Calculated properties

Crystal, Space group, Case, Theory, Remark, Result, experiment
GaN–amorphous Sc0.8B0.2O1.5 interface, -, -, r2SCAN, a learned potential made the glass, insulator density 3.402 g/cm3; high-frequency dielectric constant of the insulator 3.839, -
hexagonal GeSb2Te4, R-3m, holes, HSE06+SOC, -, peak τ-scaled power factor σS²/τ at 300 K under the constraint abs(S) ≥ 100 μV K⁻¹ 16 ×10¹⁰ W/(m K² s), -
Hf2Ti2C3, C2/m, "neutral hafnium vacancy, μ_Hf at the Hf-rich limit", r2SCAN, ends as Ti on Hf's site beside a vacancy of Ti, E_f 6.0 eV, -
HgAl2GeI8, C2/m, -, r2SCAN+rVV10, -, quadrupole asymmetry parameter for germanium 0.12, -
Li5TaO5, C2/m, "antisite tantalum on the lithium sublattice, most favourable growth environment for this defect, position 4i, (x, y, z) = (0.29, 0, 0.15)", r2SCAN with HSE06 band edges, further charges may be stable, E_form at the VBM (q = +1) -0.42 eV, -
"CuGaS2(101) (I-42d) grown on ZnGeP2(101) (I-42d), lattice match 2", -, -, HSE06, this method missed its lab check, valence band lineup (CuGaS2 measured from ZnGeP2) -0.42 eV; conduction band lineup (CuGaS2 measured from ZnGeP2) -0.10 eV, -
IrAuZn, P4/nmm, -, r2SCAN, -, electric field gradient (EFG) Vzz at iridium nuclei 1.44 ×10²¹ V/m²; quadrupole asymmetry parameter for iridium 0.00; abs(CQ) for Ir 28.5 MHz; highest Ir NQR frequency 14.2 MHz; electric field gradient (EFG) Vzz at gold nuclei 11.6 ×10²¹ V/m²; quadrupole asymmetry parameter for gold 0.00, -
NbIr2Zn, I4/mmm, 193Ir Mössbauer effect, r2SCAN, -, quadrupole splitting (QS) at the Ir site 1.61 mm/s; electric field gradient (EFG) Vzz at iridium nuclei 10.4 ×10²¹ V/m²; quadrupole asymmetry parameter for iridium 0.00, -
MgMnRh2, P4/mmm, -, r2SCAN+SOC, -, m_orb(Mn) for M ∥ c 0.021 μB; m_orb(Rh) for M ∥ c 0.010 μB; Mn orbital moment for magnetization along [1 −1 0] 0.019 μB; Rh orbital moment for magnetization along [1 −1 0] 0.004 μB, -
AuAlS2, P63/mmc, holes, r2SCAN+SOC, -, peak τ-scaled power factor σS²/τ at 300 K under the constraint abs(S) ≥ 100 μV K⁻¹ 24 ×10¹⁰ W/(m K² s), -
orthorhombic BaCu2S2, -, -, GW (G₀W₀@r2SCAN), -, computed lowest direct bandgap 2.18 eV; computed fundamental gap including spin–orbit effects 2.15 eV; computed Eg^dir (with SOC) 2.17 eV, band gap = 2.3 eV (α)
BaSr5, C2/m, -, r2SCAN, -, magnetization M 0.0 μ_B/atom, -